DFT results

An In atom (neighbours O at 2.06, 2.07, 2.28, 2.29 and 2.40 Å; nearest metal Ga at 3.21 Å; 1.85 Å from the defect) at an O vacancy (charge +2; the missing O was bonded to 1 In, 1 Ga and 1 Zn; nearest metals In at 1.9 Å, Zn at 2.0 Å, Ga at 2.5 Å, Ga at 3.1 Å and Ga at 3.3 Å) in amorphous InGaZnO4 (cooled at 270 K/ps) was studied in r²SCAN (remark: such values missed their lab check, which had only other elements; a learned potential made the glass), where its ¹¹⁵In quadrupole coupling C_Q (eQV_zz/h) equals -323 MHz and its asymmetry ηQ of the quadrupole coupling tensor equals 0.53.